Calculated properties

PBEsol predicts that tungsten triselenide (WSe₃) (P4/ncc, #130) has a hole effective mass (harmonic mean over directions) of 0.726 m_e. LDA predicts that B3V3N8 (Pm) (remark: doubtful: the gap is so narrow that the bands may be inverted) has a hole effective mass (harmonic mean over directions) of 1.079 m_e. PBE predicts that ordered GaP₀.₆As₀.₄ (R3m, #160) (+1.2% biaxial strain in the (0001) plane) has a hole effective mass (harmonic mean over directions) of 0.124 m_e, an energy difference ΔE with respect to the unstrained lattice of 3.179 meV per atom and a mean biaxial stress (tension positive) of 1.891 GPa. PBE+SOC predicts that rock-salt baria (at 1 GPa) has a hole effective mass (harmonic mean over directions) of 1.000 m_e. TPSS predicts that a nanosheet of indium(II) sulfide (InS) has a hole effective mass (harmonic mean over directions) of 3.699 m_e. SCAN predicts that SnGeSTe (R3m) (+1.12% shear strain between [1-100] and [0001]) (remark: doubtful) has a hole effective mass (harmonic mean over directions) of 0.123 m_e. PBEsol gives ZrTiN2O (Cm) a hole effective mass (harmonic mean over directions) of 0.842 m_e. WC predicts that α-tungstic oxide (P4/ncc, #130) (+3.6% biaxial strain in the (001) plane) (remark: doubtful) has a hole effective mass (harmonic mean over directions) of 1.540 m_e. GLLB-SC gives gallium monophosphide (GaP) (R3̄m, #166) (at 12 GPa) a hole effective mass (harmonic mean over directions) of 0.271 m_e. Experimentally, GaP (phase not stated) at ambient pressure has a hole mass of 0.6 m_e (4 K). rev-vdW-DF2 predicts that GeBi₂Te₄ (R3̄m, #166) (at 4.5 GPa) has a hole effective mass (harmonic mean over directions) of 0.032 m_e. PBEsol gives ordered Sn₀.₁₂₅Si₀.₈₇₅C (Pm, #6) (+6.75% shear strain between [010] and [001]) a hole effective mass (harmonic mean over directions) of 0.647 m_e. PBEsol predicts that AgCu₃O₂ (R3̄m, #166) has a hole effective mass (harmonic mean over directions) of 0.486 m_e. LAK gives Ca₂AuN (Fm3̄m, #225) (at 7.5 GPa) a hole effective mass (harmonic mean over directions) of 0.273 m_e. SCAN gives In₄GaAl₂P₇ (R3m, #160) (at 2 GPa) a hole effective mass (harmonic mean over directions) of 0.274 m_e. LDA gives Mg₂GeTiO₆ (Cc, #9) a hole effective mass (harmonic mean over directions) of 3.561 m_e. PBE gives m-hafnium dioxide (-1.5% uniaxial strain along [010]) (remark: doubtful) a hole effective mass (harmonic mean over directions) of 2.463 m_e. r2SCAN gives 4H-SiC (P63mc) (+1% uniaxial strain along [0001]) a hole effective mass (harmonic mean over directions) of 0.678 m_e, an energy difference ΔE with respect to the unstrained lattice of 1.793 meV per atom and a uniaxial stress (+ tensile, − compressive) of 5.547 GPa. Experimentally, unstrained SiC (4H, P63mc) has a hole mass of 1 m_e (300 K). mBJ gives BeZn₂S₂Se (P3m1, #156) a hole effective mass (harmonic mean over directions) of 0.521 m_e. revPBE+SOC predicts that KMgYN2 (P-4m2) (at 2 GPa) (remark: doubtful) has a hole effective mass (harmonic mean over directions) of 2.687 m_e. mBJ predicts that chalcopyrite magnesium silicon diphosphide (I4̄2d, #122) (+1.5% biaxial strain in the (001) plane) has a hole effective mass (harmonic mean over directions) of 0.420 m_e. r2SCAN gives ZnCdGeSiO₆ (R3, #146) (+3% uniaxial strain along [0001]) (remark: doubtful) a hole effective mass (harmonic mean over directions) of 2.386 m_e. r2SCAN gives Hf2ZrSiO8 (I-4m2) (+1.5% biaxial strain in the (001) plane) a hole effective mass (harmonic mean over directions) of 3.366 m_e, an energy difference ΔE with respect to the unstrained lattice of 5.730 meV per atom and a mean biaxial stress (tension positive) of 5.384 GPa. PBE gives Li2SrTaNbO7 (P4/nmm) a hole effective mass (harmonic mean over directions) of 1.596 m_e. PBEsol predicts that Sr₂CdWO₆ (Imm2, #44) has a hole effective mass (harmonic mean over directions) of 0.704 m_e and a total energy with respect to the I4/m structure of 57.51 meV per atom. r2SCAN predicts that SnGe₂Si₃N₈ (C2, #5) (remark: doubtful) has a hole effective mass (harmonic mean over directions) of 1.399 m_e. LDA gives HfTiSn₂O₈ (I4̄2m, #121) a hole effective mass (harmonic mean over directions) of 4.739 m_e. GLLB-SC gives Sn₃SiGe₅C₉ (P31m, #157) (+2% biaxial strain in the (0001) plane, other dimensions held) a hole effective mass (harmonic mean over directions) of 0.342 m_e. PBEsol gives InGa₃Al₂N₆ (P3m1, #156) (-1% biaxial strain in the (11-20) plane) a hole effective mass (harmonic mean over directions) of 0.715 m_e, an energy difference ΔE with respect to the unstrained lattice of 2.748 meV per atom and a mean biaxial stress (tension positive) of -3.631 GPa. PBEsol predicts that AgLaO2 (R-3m) (on the lattice of KLaO2) has a hole effective mass (harmonic mean over directions) of 0.973 m_e. r2SCAN predicts that ordered In₀.₂₅Al₀.₇₅N (Cm, #8) (on the lattice of GaAl3N4) has a hole effective mass (harmonic mean over directions) of 0.754 m_e. rSCAN predicts that tin(II) oxide (SnO) (Pmn2₁, #31) has a hole effective mass (harmonic mean over directions) of 0.861 m_e. r2SCAN gives YSc₄N₅ (C2/m, #12) a hole effective mass (harmonic mean over directions) of 0.356 m_e.